First-principles data

## Si-O bond breaking by HF<sub>2</sub>⁻(aq) in SiO<sub>2</sub> modeled as a SiF<sub>3</sub>-OSi(OH)<sub>3</sub> cluster, with 2 extra explicit water molecules and 1 M etchant, via an associative route
ωB97M-V/SMD//B3LYP-D4 results
remark: this method missed its lab check
reactant complex (RC) electronic energy relative to infinitely separated reactants: -53.9 kJ mol⁻¹
ΔE<sub>elec</sub> of the first intermediate (adduct) vs. separated reactants: -101.4 kJ mol⁻¹
electronic energy of the second transition state relative to the separated reactants, Si-F forms and H transfer: -78.9 kJ mol⁻¹
E<sub>el</sub>(INT2, adduct) − E<sub>el</sub>(separated reactants): -109.0 kJ mol⁻¹
electronic energy of the third transition state (hydrogen transfer) with respect to the separated reactants: -113.1 kJ mol⁻¹
relative electronic energy of intermediate 3 (adduct, separated reactants as zero): -122.5 kJ mol⁻¹

## breaking of the Ga-O bond in a cluster model of Ga<sub>2</sub>O<sub>3</sub>, GaF<sub>2</sub>(H<sub>2</sub>O)-OGa(OH)<sub>2</sub>(H<sub>2</sub>O), on reaction with F⁻ in the aqueous phase, 3 additional explicit water molecules, 1 M etchant, pathway in which the metal first binds the incoming group
ωB97M-V/SMD//B3LYP-D4 results
remark: this method missed its lab check; includes the metal's uptake of water; the metal may hold too few waters; forms with a further bridge, which can be much lower, were left out
reactant complex (RC) electronic energy relative to infinitely separated reactants: -117.2 kJ mol⁻¹
electronic energy of the pre-cleavage intermediate bearing a new non-water ligand on the metal, referenced to the free reactants: -133.6 kJ mol⁻¹
product complex (PC) electronic energy relative to infinitely separated reactants: -115.4 kJ mol⁻¹

## aqueous cleavage of the Ti-N bond of Ti(OH)3-NHTi(OH)3 (a cluster model of the oxidised surface of a nitride of Ti) by NH2OH (by its O), 3 additional explicit water molecules, 1 M etchant, pathway in which the metal first binds the incoming group
ωB97M-V/SMD//B3LYP-D4 results
remark: this method missed its lab check; includes the metal's uptake of water; the metal may hold too few waters; forms with a further bridge, which can be much lower, were left out
reactant complex (RC) electronic energy relative to infinitely separated reactants: -109.2 kJ mol⁻¹
electronic energy ΔE of transition state 1 (hydrogen transfer and Ti–O bond formation) referenced to the free reactants: -90.3 kJ mol⁻¹
electronic energy of the pre-cleavage intermediate bearing a new non-water ligand on the metal, referenced to the free reactants: -115.0 kJ mol⁻¹

## the aqueous oxidation of the Si-Ge bond of Si(OH)3-Ge(GeH3)3 (a cluster model of SiGe) by H2O2, 3 further explicit waters, etchant at 1 mol/L, multistep oxidation
ωB97M-V/SMD//B3LYP-D4 results
remark: this method missed its lab check
reactant complex (RC) electronic energy relative to infinitely separated reactants: -50.3 kJ mol⁻¹
electronic energy ΔE of transition state 1 (hydrogen transfer and Si–O bond formation) referenced to the free reactants: 3.1 kJ mol⁻¹
ΔE<sub>elec</sub> of the intermediate (adduct) vs. separated reactants: 0.6 kJ mol⁻¹
ΔE<sub>TS2</sub> vs. isolated reactants, Ge-O formation + Si-Ge scission + O-O scission + H transfer: 17.7 kJ mol⁻¹
product complex (PC) electronic energy relative to infinitely separated reactants: -510.0 kJ mol⁻¹

## cleavage of the Si-H bond in SiH(OH)<sub>2</sub>-H by aqueous F⁻, with 3 extra explicit water molecules and 1 M etchant, via an associative route
ωB97M-V/SMD//B3LYP-D4 results
remark: this method missed its lab check
reactant complex (RC) electronic energy relative to infinitely separated reactants: -55.4 kJ mol⁻¹
electronic energy of TS1 (Si–F bond formation) relative to the isolated reactants: -26.4 kJ mol⁻¹
ΔE<sub>elec</sub> of the first intermediate (adduct) vs. separated reactants: -42.7 kJ mol⁻¹
E<sub>el</sub>(TS2, Si–H cleavage) − E<sub>el</sub>(separated reactants): 9.6 kJ mol⁻¹
relative electronic energy of the second intermediate (bond cleaved, new group at the center, separated reactants set to zero): -9.0 kJ mol⁻¹
electronic energy of the third transition state (hydrogen transfer) with respect to the separated reactants: -7.1 kJ mol⁻¹

## Si–Si bond cleavage in the silicon cluster model SiH<sub>2</sub>F-SiH<sub>3</sub> by HF<sub>2</sub>⁻ in the presence of NH<sub>4</sub>⁺ in aqueous solution, associative mechanism, 3 additional explicit waters, preformed etchant complex at 1 mol/L
ωB97M-V/SMD//B3LYP-D4 results
remark: this method missed its lab check
reactant complex (RC) electronic energy relative to infinitely separated reactants: -31.7 kJ mol⁻¹
electronic energy change from the isolated reactants to the first TS (silicon–fluorine bond formation and 2 hydrogen transfers): -20.7 kJ mol⁻¹
ΔE<sub>elec</sub> of the first intermediate (adduct) vs. separated reactants: -43.3 kJ mol⁻¹
TS2 electronic energy referenced to the free reactants (Si-Si bond-breaking step): 27.1 kJ mol⁻¹
relative electronic energy of the second intermediate (bond cleaved, new group at the center, separated reactants set to zero): 18.7 kJ mol⁻¹
electronic energy of the third transition state relative to the separated reactants (Si-O forms and 3 H transfers): 27.3 kJ/mol

## the aqueous cleavage of the Si-O bond of Si(OH)3-OH by OH⁻, 6 further explicit waters, etchant at 1 mol/L, associative path
ωB97M-V/SMD//B3LYP-D4 results
remark: this method missed its lab check
reactant complex (RC) electronic energy relative to infinitely separated reactants: -87.5 kJ mol⁻¹
electronic energy ΔE of transition state 1 (hydrogen transfer and Si–O bond formation) referenced to the free reactants: -34.8 kJ mol⁻¹
ΔE<sub>elec</sub> of the intermediate (adduct) vs. separated reactants: -71.6 kJ mol⁻¹
electronic energy ΔE<sub>el</sub> of the second TS (H transfer with rupture of the Si–O bond) referenced to the infinitely separated reactants: -34.8 kJ mol⁻¹
product complex (PC) electronic energy relative to infinitely separated reactants: -87.6 kJ mol⁻¹

## H<sub>3</sub>PO<sub>4</sub>-assisted aqueous-phase reaction GeH(OH)<sub>2</sub>-GeH<sub>3</sub> + H2O (Ge–Ge cleavage, Ge cluster model), 3 more waters included explicitly, 1 mol dm⁻³ etchant, proceeds directly with no adduct
ωB97M-V/SMD//B3LYP-D4 results
remark: this method missed its lab check
reactant complex (RC) electronic energy relative to infinitely separated reactants: -49.0 kJ mol⁻¹
electronic energy of the first transition state relative to the separated reactants (Ge-O forms, Ge-Ge breaks and H transfer): 96.8 kJ/mol
ΔE<sub>elec</sub>(separated reactants → IM, bond cleaved, new group on the centre): 89.6 kJ mol⁻¹
ΔE(TS2, 2 H transfers) relative to separated reactants: 102.0 kJ mol⁻¹
product complex (PC) electronic energy relative to infinitely separated reactants: -37.9 kJ mol⁻¹

## the aqueous cleavage of the Si-C bond of Si(OH)3-CH3 (a cluster model of a low-k organosilicate) by HF, 1 further explicit water, etchant at 1 mol/L, associative path
ωB97M-V/SMD//B3LYP-D4 results
remark: this method missed its lab check
reactant complex (RC) electronic energy relative to infinitely separated reactants: -25.4 kJ mol⁻¹
electronic energy of TS1 (Si–F bond formation) relative to the isolated reactants: 111.7 kJ mol⁻¹
ΔE<sub>elec</sub> of the intermediate (adduct) vs. separated reactants: 89.6 kJ mol⁻¹
electronic energy ΔE<sub>el</sub> of the second TS (H transfer with rupture of the Si–C bond) referenced to the infinitely separated reactants: 120.8 kJ mol⁻¹
product complex (PC) electronic energy relative to infinitely separated reactants: -128.5 kJ mol⁻¹

## Si-Si bond of SiF<sub>2</sub>-Si on an edge of an H-terminated ten-atom silicon cluster (a (100) surface model), oxidized by H<sub>2</sub>O<sub>2</sub> in the presence of F⁻ in water, 3 additional explicit water molecules, 1 M preassociated etchant, stepwise oxidation
ωB97M-V/SMD//B3LYP-D4 results
remark: this method missed its lab check
reactant complex (RC) electronic energy relative to infinitely separated reactants: -52.1 kJ mol⁻¹
electronic energy of TS1 (Si–F bond formation) relative to the isolated reactants: -50.0 kJ mol⁻¹
ΔE<sub>elec</sub> of the intermediate (adduct) vs. separated reactants: -78.8 kJ mol⁻¹
electronic energy of the second transition state relative to the separated reactants (2 Si-O bonds form, Si-Si breaks, O-O breaks and 3 H transfers): -1.1 kJ/mol
product complex (PC) electronic energy relative to infinitely separated reactants: -607.2 kJ mol⁻¹

## reaction in which aqueous acid, as H<sub>3</sub>O⁺, hydrolyzes the W–N bond of a WO<sub>2</sub>(OH)-NHWO<sub>2</sub>OH cluster mimicking an oxidized tungsten nitride surface, microsolvated by 3 additional H2O, c(etchant) = 1 mol/L, bond hydrolysis
ωB97M-V/SMD//B3LYP-D4 results
remark: this method missed its lab check; includes the metal's uptake of water; the metal may hold too few waters; forms with a further bridge, which can be much lower, were left out
reactant complex (RC) electronic energy relative to infinitely separated reactants: -135.1 kJ mol⁻¹
electronic energy of the W–N bond-breaking TS with respect to the isolated reactants: -91.3 kJ mol⁻¹
product complex (PC) electronic energy relative to infinitely separated reactants: -182.2 kJ mol⁻¹

## Si(OH)<sub>3</sub>-NHSiH<sub>3</sub> + H2O reaction in aqueous solution (Si–N cleavage, silicon nitride cluster model), +6 explicit H2O, pure H2O, associative
ωB97M-V/SMD//B3LYP-D4 results
remark: this method missed its lab check
reactant complex (RC) electronic energy relative to infinitely separated reactants: -51.3 kJ mol⁻¹
electronic energy of TS1 (Si–O bond formation) relative to the isolated reactants: 4.8 kJ mol⁻¹
ΔE<sub>elec</sub> of the intermediate (adduct) vs. separated reactants: -1.1 kJ mol⁻¹
E<sub>el</sub>(TS2, Si–N cleavage) − E<sub>el</sub>(separated reactants): 6.7 kJ mol⁻¹
product complex (PC) electronic energy relative to infinitely separated reactants: -81.7 kJ mol⁻¹

## combined attack of HF and H<sub>3</sub>O⁺ on a Si(OH)<sub>3</sub>-OSi(OH)<sub>2</sub>F cluster representing SiO<sub>2</sub> with Si–O bond rupture in aqueous medium, associative mechanism, 3 additional explicit waters, preformed etchant complex at 1 mol/L
ωB97M-V/SMD//B3LYP-D4 results
remark: this method missed its lab check
reactant complex (RC) electronic energy relative to infinitely separated reactants: -63.8 kJ mol⁻¹
electronic energy change from the isolated reactants to the first TS (silicon–fluorine bond formation and 2 hydrogen transfers): -28.2 kJ mol⁻¹
ΔE<sub>elec</sub> of the first intermediate (adduct) vs. separated reactants: -68.4 kJ mol⁻¹
TS2 electronic energy (H transfer, vs. free reactants): -27.8 kJ mol⁻¹
E<sub>el</sub>(INT2, adduct) − E<sub>el</sub>(separated reactants): -31.9 kJ mol⁻¹
TS3 electronic energy referenced to the free reactants (Si-O bond-breaking and H-transfer step): -30.7 kJ mol⁻¹

## breaking of the Si-O bond in a cluster model of SiO<sub>2</sub>, Si(OSiH<sub>3</sub>)(OH)<sub>2</sub>-OSiH<sub>3</sub>, on reaction with F⁻ in the aqueous phase, with 1 more explicit water and 1 M etchant, adduct-forming associative path
ωB97M-V/SMD//B3LYP-D4 results
remark: this method missed its lab check; with so few waters the separated reactants lie too high, so the etchant seems too reactive
reactant complex (RC) electronic energy relative to infinitely separated reactants: -65.6 kJ mol⁻¹
electronic energy of TS1 (Si–F bond formation) relative to the isolated reactants: -59.1 kJ mol⁻¹
ΔE<sub>elec</sub> of the intermediate (adduct) vs. separated reactants: -75.0 kJ mol⁻¹
E<sub>el</sub>(TS2, Si–O cleavage) − E<sub>el</sub>(separated reactants): -30.8 kJ mol⁻¹
product complex (PC) electronic energy relative to infinitely separated reactants: -49.2 kJ mol⁻¹

## H<sub>3</sub>PO<sub>4</sub>-facilitated splitting of the Si–N linkage of SiF<sub>3</sub>-NHSiF<sub>3</sub> (a molecular model of silicon nitride) by water in aqueous media, with 3 extra explicit water molecules and 1 M etchant, via an associative route
ωB97M-V/SMD//B3LYP-D4 results
remark: this method missed its lab check
reactant complex (RC) electronic energy relative to infinitely separated reactants: -34.9 kJ mol⁻¹
ΔE<sub>elec</sub> of the first intermediate (adduct) vs. separated reactants: -63.6 kJ mol⁻¹
electronic energy of the second transition state relative to the separated reactants, Si-O forms and H transfer: -45.0 kJ mol⁻¹
E<sub>el</sub>(INT2, adduct) − E<sub>el</sub>(separated reactants): -74.2 kJ mol⁻¹
electronic energy of the third transition state (2 hydrogen transfers) with respect to the isolated reactants: -45.9 kJ mol⁻¹
relative electronic energy of intermediate 3 (adduct, separated reactants as zero): -99.6 kJ mol⁻¹

## reaction SiH<sub>2</sub>(NH<sub>2</sub>)-SiH<sub>3</sub> + HF in water that cleaves the Si-Si bond (cluster model of Si-rich nitride), with 3 extra explicit water molecules and 1 M etchant, via an associative route
ωB97M-V/SMD//B3LYP-D4 results
remark: this method missed its lab check
reactant complex (RC) electronic energy relative to infinitely separated reactants: -45.8 kJ mol⁻¹
electronic energy of TS1 (Si–F bond formation) relative to the isolated reactants: -48.4 kJ mol⁻¹
ΔE<sub>elec</sub> of the first intermediate (adduct) vs. separated reactants: -103.0 kJ mol⁻¹
E<sub>el</sub>(INT2, adduct) − E<sub>el</sub>(separated reactants): -59.9 kJ mol⁻¹
electronic energy of the third transition state relative to the separated reactants (Si-Si breaks): -20.8 kJ/mol
INT3 ΔE<sub>el</sub> vs. isolated reactants (bond broken, new group bound to the centre): -31.9 kJ mol⁻¹

## H<sub>3</sub>O⁺-assisted hydrolysis of Si(OH)F<sub>2</sub>–OSiH<sub>3</sub> (a cluster mimicking SiO<sub>2</sub>) at the Si–O bond in water, with 6 extra explicit water molecules and 1 M etchant, via an associative route
ωB97M-V/SMD//B3LYP-D4 results
remark: this method missed its lab check; probably too high, as the hydronium must stay beside the bond
reactant complex (RC) electronic energy relative to infinitely separated reactants: -39.2 kJ mol⁻¹
electronic energy of TS1 (Si–O bond formation) relative to the isolated reactants: -23.7 kJ mol⁻¹
ΔE<sub>elec</sub> of the first intermediate (adduct) vs. separated reactants: -41.8 kJ mol⁻¹
TS2 electronic energy (H transfer, vs. free reactants): -26.1 kJ mol⁻¹
E<sub>el</sub>(INT2, adduct) − E<sub>el</sub>(separated reactants): -39.3 kJ mol⁻¹
electronic energy of the third transition state (hydrogen transfer) with respect to the separated reactants: -13.2 kJ mol⁻¹

## Si-O bond breaking in Si(C<sub>2</sub>H<sub>5</sub>)(CH<sub>3</sub>)<sub>2</sub>-OSiH<sub>3</sub> by acid hydrolysis with aqueous H<sub>3</sub>O⁺, as a cluster model of a silylated oxide or low-k film, 3 more waters included explicitly, 1 mol dm⁻³ etchant, proceeds directly with no adduct
ωB97M-V/SMD//B3LYP-D4 results
remark: this method missed its lab check; probably too high, as the hydronium must stay beside the bond
reactant complex (RC) electronic energy relative to infinitely separated reactants: -30.9 kJ mol⁻¹
electronic energy of the transition state relative to the separated reactants (Si-O forms, Si-O breaks and 2 H transfers): 35.7 kJ/mol
product complex (PC) electronic energy relative to infinitely separated reactants: -16.7 kJ mol⁻¹

## the aqueous cleavage of the Si-Si bond of SiH2F-SiH3 (a cluster model of silicon) by HF with H3O⁺, 3 further explicit waters, etchant at 1 mol/L, its parts already together, associative path
ωB97M-V/SMD//B3LYP-D4 results
remark: this method missed its lab check
reactant complex (RC) electronic energy relative to infinitely separated reactants: -18.8 kJ mol⁻¹
electronic energy ΔE of transition state 1 (hydrogen transfer and Si–F bond formation) referenced to the free reactants: -19.4 kJ mol⁻¹
ΔE<sub>elec</sub> of the intermediate (adduct) vs. separated reactants: -22.1 kJ mol⁻¹
electronic energy of transition state 2 with respect to the isolated reactants, Si-Si cleavage and H transfer: 48.9 kJ mol⁻¹
product complex (PC) electronic energy relative to infinitely separated reactants: -144.1 kJ mol⁻¹

## the aqueous oxidation of the Si-Si bond of Si(OH)3-SiH2PH2 (a cluster model of phosphorus-doped silicon) by H2O2, 3 further explicit waters, etchant at 1 mol/L, multistep oxidation
ωB97M-V/SMD//B3LYP-D4 results
remark: this method missed its lab check
reactant complex (RC) electronic energy relative to infinitely separated reactants: -43.5 kJ mol⁻¹
electronic energy ΔE of transition state 1 (hydrogen transfer and Si–O bond formation) referenced to the free reactants: 11.4 kJ mol⁻¹
ΔE<sub>elec</sub> of the first intermediate (adduct) vs. separated reactants: 6.5 kJ mol⁻¹
TS2 electronic energy (H transfer, vs. free reactants): 11.3 kJ mol⁻¹
E<sub>el</sub>(INT2, adduct) − E<sub>el</sub>(separated reactants): -7.6 kJ mol⁻¹
electronic energy of the third transition state relative to the separated reactants (Si-O forms, Si-Si breaks, O-O breaks and 2 H transfers): 45.0 kJ/mol

## oxidation of the Si–Si bond in the silicon cluster model SiHF<sub>2</sub>-SiH<sub>3</sub> by ClO⁻ in aqueous solution, 3 extra explicit H2O, [etchant] = 1 M, multistep oxidation pathway
ωB97M-V/SMD//B3LYP-D4 results
remark: this method missed its lab check
reactant complex (RC) electronic energy relative to infinitely separated reactants: -36.4 kJ mol⁻¹
ΔE<sub>elec</sub> of the first intermediate (adduct) vs. separated reactants: -52.7 kJ mol⁻¹
E<sub>el</sub>(INT2, adduct) − E<sub>el</sub>(separated reactants): -88.3 kJ mol⁻¹
electronic energy of the third transition state relative to the separated reactants (Si-O forms, Si-Si breaks and O-Cl breaks): -61.3 kJ/mol
product complex (PC) electronic energy relative to infinitely separated reactants: -588.9 kJ mol⁻¹

## Si-N cleavage reaction in the SiN_x wet etch by aqueous H<sub>3</sub>PO<sub>4</sub> (model cluster Si(NH<sub>2</sub>)<sub>3</sub>-NH<sub>2</sub>), with 4 extra explicit water molecules and 1 M etchant, via an associative route
ωB97M-V/SMD//B3LYP-D4 results
remark: this method missed its lab check
reactant complex (RC) electronic energy relative to infinitely separated reactants: -80.8 kJ mol⁻¹
electronic energy of TS1 (Si–O bond formation) relative to the isolated reactants: -60.8 kJ mol⁻¹
ΔE<sub>elec</sub> of the first intermediate (adduct) vs. separated reactants: -102.3 kJ mol⁻¹
ΔE(TS2, 3 H transfers) relative to separated reactants: -86.0 kJ mol⁻¹
E<sub>el</sub>(INT2, adduct) − E<sub>el</sub>(separated reactants): -164.8 kJ mol⁻¹
electronic energy of the third transition state (hydrogen transfer) with respect to the separated reactants: -150.9 kJ mol⁻¹